When a Ta atom (bonded to 5 F, and to O of the surface) of intact adsorbed TaF5 on (2×2)-O/Ru(0001) (0.25 ML, hcp hollow) (0.99 nm⁻² coverage) is calculated with RPBE ΔSCF on r2SCAN+rVV10 geometries (remark: not checked against measurements; less sure for a transition metal in a compound), the core-level Ta 4f7/2 binding-energy shift (relative to Ta bonded to 5 F in gaseous TaF5, after adding the adsorbate-free surface's work function) is -4.12 eV.

We ran r2SCAN on r2SCAN+rVV10 geometries on the 5-cation-layer free-standing (010) slab of C2/m θ-Al2O3 (hkl relative to a 11.8 Å × 2.9 Å × 5.6 Å cell, unpassivated) (remark: not checked against measurements) and found that its energy of the crystal that it was cut from relative to the bulk α (corundum, R-3c) phase is 54.6 meV per cation.

When Rh2Al9 (P21/c, monoclinic) (relaxed using the r2SCAN functional, a the shortest axis and c the longest) is calculated with PBEsol, the mean Fermi velocity is 6.02 ×10⁵ m/s.

We ran r2SCAN on the (110) surface of InAs (F-43m) (19.4 Å slab, relaxed in the 1×1 cell, cut between atomic planes 2.16 Å apart, with In and As outermost on both sides) (remark: may be a surface state) and found that its depth of the highest filled level below the vacuum level is 5.09 eV.

We ran ωB97M-V//ωB97X-D3(BJ) on the formation of the MoO2Cl(OH2)⁺/Cl⁻ ion pair in electron collisions with free MoO2Cl2(OH2) molecules (remark: not checked against measurements) and found that its thermochemical threshold energy at 0 K is 7.71 eV.

We ran LDA on polar orthorhombic (Pca21) HfO2 with Nd on 6.25% of the cation sites and compensating vacancies on 1.56% of the O sites (stress-free, one quasi-random Hf30Nd2O63 cell, single domain, axis 1 the long one and 3 along the polarization as counted from fluorite) (remark: not checked against measurements) and found that its elastic constant C11 is 396 GPa, its elastic constant C22 is 387 GPa, its elastic constant C33 is 378 GPa, its elastic constant C23 is 132 GPa, its elastic constant C13 is 130 GPa and its elastic constant C12 is 161 GPa.

We ran LAK + Boltzmann transport with a constant relaxation time on RhTe (P63/mmc, hexagonal) (crystal structure from r2SCAN) (remark: the same calculation in r2SCAN missed its lab check on Hall coefficients for a constant mean free path; the mean Hall coefficient's sign depends on the scattering that is assumed) and found that its ordinary weak-field Hall coefficient at 295 K (negative if electron-like) (field along a) is 0.934 ×10⁻¹⁰ m³/C, its ordinary weak-field Hall coefficient at 295 K (negative if electron-like) (field along c) is -1.95 ×10⁻¹⁰ m³/C and its ordinary weak-field Hall coefficient at 295 K (negative if electron-like) (averaged over directions) is -0.027 ×10⁻¹⁰ m³/C.

When N on O's site in amorphous In-Ga oxide (In:Ga = 1:1) (at an O site originally bonded to In at 2.05 Å, In at 2.06 Å, In at 2.09 Å, Fermi level at the conduction band minimum, against ½N2 and ½O2) is calculated with r2SCAN (remark: a learned potential made the glass; not checked against measurements, and a related check on crystals missed; a single hole may be bound too weakly; one site in one model), the formation energy (charge 0) is 4.62 eV.

When a Zn atom (bonded to 4 O; 2.42 Å from the defect) at interstitial H (charge -1; as a hydroxyl; nearest metals Zn at 2.4 Å, Ga at 2.5 Å, In at 2.6 Å, In at 2.7 Å and In at 2.8 Å) in amorphous In-Ga-Zn oxide (In:Ga:Zn = 5:1:3) is calculated with HSE06 on r2SCAN geometries (remark: such values missed their lab check; a learned potential made the glass; metals trap two of the electrons, and in HSE06 such forms are almost never as stable as charge +1), the quadrupole coupling C_Q of ⁶⁷Zn is 23.8 MHz.

When the reaction ScCl* + F* + SiCl4(g) → ScCl2* + SiFCl3(g) at a top Sc atom (originally bonded to 6 F) on ScF3(100) surface at a six-coordinate site (1.62 nm² supercell) is calculated with rev-vdW-DF2//r2SCAN+rVV10 (remark: not checked against measurements), the reaction energy of the ligand's uptake is -0.27 eV.

We ran HSE06 on Al on Si's site next to interstitial Fe in diamond cubic Si (Fd-3m) (in its lowest form at each charge) and found that its transition level above valence band (+1/0) is 0.18 eV, its pressure coefficient of the transition level's height above the valence band (+1/0) is -13 meV/GPa and its pressure coefficient of the transition level's depth below the conduction band (+1/0) is -5 meV/GPa.

We ran rev-vdW-DF2 on the surface reaction CH3OH_ads → CH3_ads + OH_ads on Al3Ta(110), Al termination (remark: not checked against measurements) and found that its reaction energy (each species adsorbed separately) is -1.57 eV.

When the F adatom on the clean buckled-dimer Ge(100)-p(2×2) surface (adsorbate density 0.78 nm^-2) is calculated with r2SCAN+rVV10 (remark: this method missed its lab check), the adsorption energy (negative if bound) is -4.52 eV and the adsorption energy (against half a free F2 molecule) is -3.66 eV.

When the isolated neutral S–Tl diatomic system (most stable electronic state found) is calculated with scalar-relativistic r2SCAN, the highest occupied orbital energy (2.2 Å apart) is -6.03 eV.

We ran rev-vdW-DF2 on r2SCAN+rVV10 geometries on the reaction Si-CH3 + HCl → Si-Cl + CH4 of one molecule with one Si-CH3 bond in organosilicate glass (SiCOH) with two methyl groups to three Si (modelled as Si27C18O45H54) (at one 1.85 Å bond picked for a low product, with the attacked Si bonded to 3 O and 1 C, and the leaving C to 3 H and 1 Si at angles of 111°, 111° and 111° to the bond) (remark: barely checked against measurements; the glass is a bond-switching model; probably about 0.2 eV too low, to judge by coupled cluster on molecules) and found that its transition-state energy (relative to the free gas and the empty glass) is 1.67 eV and its activation barrier (from the molecule's lowest state beside the bond) is 1.89 eV.

When wurtzite Al0.67Sc0.33N with Mg on 4.17% of the cation sites and O on 4.17% of the anion sites (stress-free, one quasi-random Al30Sc16Mg2N46O2 cell, lowest unconstrained path found for polarization reversal in 48 formula units) is calculated with LDA (remark: not checked against measurements), the switching barrier is 24.0 meV per formula unit.

When the reaction O-[C4H12NSi]* + MoO2Cl2 → O-MoOCl2(O[C4H12NSi])* at a full inhibitor layer of bis(dimethylamino)dimethylsilane (bound by SiMe2(NMe2)2 + H* → SiC4H12N* + C2H7N; 0.7 per nm²) on methylated a-SiO2 (SiOCH model) with 2.8 Si-CH3 and 1.4 OH per nm² (surface cell area 1.45 nm²) is calculated with r2SCAN+rVV10 (remark: not checked against measurements; one patch of a glass that a learned potential made; the slab may have a lower form), the reaction energy (from the separated reactants to the adsorbed products) is -0.37 eV.

When MoO2Cl2-adsorbed hydroxylated m-HfO2 (001) surface, 7.6 bridging OH groups/nm² (molecular adsorption, coverage 0.95 nm⁻²) is calculated with RPA+rSE@PBEsol//r2SCAN+rVV10 (remark: not checked against measurements), the adsorption energy (negative if bound) is -2.24 eV.

We ran RPBE ΔSCF on r2SCAN+rVV10 geometries on a C atom (bonded to 2 H and 2 C; C-C 1.52 Å) of intact adsorbed BuSH on pristine iridium (111) substrate (0.98 nm⁻² coverage) (remark: its lab check passed, but had no case like this) and found that its core-level C 1s binding energy (from the Fermi level, calibrated to one measured line) is 284.44 eV.

We ran r2SCAN on a pair of substitutional Al and Cl atoms on the Cu sublattice of Cu (Fm-3m, cubic) (cell with 108 lattice sites, actual separation 3.77 Å, nominal site separation 3.57 Å, 4 mutual host neighbours) (remark: this method missed its lab check on indium's pairs in Cu and Ag) and found that its binding energy (positive if they attract) is 0.005 eV.

When an O vacancy (charge +1; the missing O was bonded to 1 In and 2 Ga; nearest metals Ga at 1.7 Å, In at 1.8 Å, Ga at 2.5 Å, Zn at 3.4 Å and In at 3.4 Å) in amorphous InGaZnO4 of low density (5.53 g/cm³) is calculated with HSE06 (remark: not checked against measurements; a learned potential made the glass), the energy relative to the mean of the two neighbouring charge states (positive if this form is never stable) is 0.18 eV.

When alpha-Co (P63/mmc, hexagonal) is calculated with rev-vdW-DF2, the highest phonon frequency, without LO-TO splitting is 296 cm-1, the zero-point energy is 0.039 eV/atom and the vibrational entropy at 298 K per mole of formula units is 27.0 J/(mol K).

We ran r2SCAN-D4//ωB97X-D3(BJ) on the gas-phase dissociative electron attachment e⁻ + WOBr2 → WOBr + Br⁻ (remark: not checked against measurements; a ground state's spin is unsure) and found that its thermochemical threshold energy at 0 K is 0.81 eV.

When the reaction Si-CH3 + HF → Si-F + CH4 of one molecule with one Si-CH3 bond in hydrogenated amorphous silicon carbonitride (SiCN:H) with 39% H (modelled as Si36N22C28H54) (at one 1.87 Å bond picked for a low transition state, with the attacked Si bonded to 2 N and 2 C, and the leaving C to 3 H and 1 Si at angles of 110°, 111° and 113° to the bond) is calculated with transition-state theory on r2SCAN+rVV10 (remark: not checked against measurements; the glass is a bond-switching model; other bonds change too; no tunnelling or back reaction), the log10 of the prefactor in s⁻¹ (including the zero-point term, 900 °C) is 12.3.

When sigma-phase Ta2Al is calculated with RPBE//rev-vdW-DF2, the harmonic enthalpy of formation at 298 K is -0.250 eV/atom.

When the etch step (*N)SiF3 + HF(g) + H2O(g) → *NH + H2O(g) + SiF4(g) (HF breaking the last Si-N back bond, with H2O as the proton's relay; once the site has reacted with 2 HF; the site also has a dative bond to *NH2) on NH2/NH-terminated a-Si3N4 (4.3 NH2 nm⁻², 4.3 NH nm⁻²) (Si site, nearest neighbors before the step: F 1.61 Å, F 1.61 Å, F 1.63 Å, N 1.72 Å, N 2.15 Å, bond broken: 1.72 Å, cell area: 1.16 nm²) is calculated with HSE06-D3(BJ)//r2SCAN+rVV10 with a ωB97M-V cluster correction (remark: not checked against measurements; its edge-sharing tetrahedra may be unusually reactive; one patch of a glass that a learned potential made; one site of one small amorphous model; the surface is metastable, as it has a lower form), the reaction energy (from the separated reactants to the separated products) is -0.39 eV, the reaction energy (from the separated reactants to the adsorbed products, before desorption) is -1.74 eV and the desorption energy of both gaseous products is 1.35 eV.

We ran ωB97M-V//ωB97X-D3(BJ) on gaseous InMe(NEtMe) (name: (ethylmethylamido)(methyl)indium) and found that its change in the cation's energy on relaxing from the neutral's geometry is -1.27 eV and its change in the anion's energy on relaxing from the neutral's geometry is -0.44 eV.

We ran rev-vdW-DF2 on AlF2I adsorbed on Al-terminated γ-TiAl(110) and found that its shortest bond from adsorbate Al to surface Ti is 2.74 Å, its shortest bond from adsorbate Al to surface Al is 2.76 Å, its shortest bond from adsorbate F to surface Al is 1.90 Å, its Al-F bond length within the adsorbate is 1.84 Å and its Al-I bond length within the adsorbate is 2.56 Å.

We ran scalar-relativistic ωB97M-V on the isolated neutral Kr–Rb diatomic system (energy: CM frame, scattering: classical, potential: repulsive part, state: lowest found) (remark: not checked against measurements) and found that its momentum-transfer cross section (at 100 eV) is 5.32 Å², its momentum-transfer cross section (at 300 eV) is 3.03 Å², its momentum-transfer cross section (at 1000 eV) is 1.53 Å² and its momentum-transfer cross section (at 3000 eV) is 0.802 Å².

When the gas-phase reaction Ta(NEt)(OH)3 → Ta(NEt)(OH)2 + OH is calculated with a collision-limit estimate on PBE0-D3(BJ) (remark: not checked against measurements), the log10 of an upper bound on the high-pressure rate constant in s⁻¹ (200 °C) is -37.5, the log10 of an upper bound on the high-pressure rate constant in s⁻¹ (300 °C) is -27.7 and the log10 of an upper bound on the high-pressure rate constant in s⁻¹ (400 °C) is -20.9.

We ran RPBE//rev-vdW-DF2 on the surface reaction SiH2OH_ads → SiHOH_ads + H_ads on single-crystal W(110) and found that its activation barrier from the adsorbed reactant is 0.02 eV.

When the splitting of surface-bound CH2NH2 into surface-bound CH2NH and one hydrogen adatom on the (001) face of beta-Mo2N terminated by molybdenum and nitrogen is calculated with rev-vdW-DF2 (remark: this method missed its lab check; the program warned about an electronic state), the activation barrier from the adsorbed reactant is 1.04 eV.